First-principles data

r2SCAN molecular dynamics predicts that one impact of a neutral 6.8 eV Xe atom on adsorbate-free Pt(111) (30° off normal, 0 K slab, initial line of flight 1.27 and 1.59 Å from two Pt atoms of the top layer, depth z positive into the slab from the outermost host atom) (remark: one trajectory, not a mean) has an E_kin of the projectile at 1.3 fs of 6.86 eV, an E_kin of the projectile at 24 fs of 6.91 eV, an E_kin of the projectile at 44.4 fs of 6.88 eV, an E_kin of the projectile at 65 fs of 6.51 eV, an E_kin of the projectile at 86.9 fs of 4.78 eV and an E_kin of the projectile at 103.1 fs of 2.36 eV.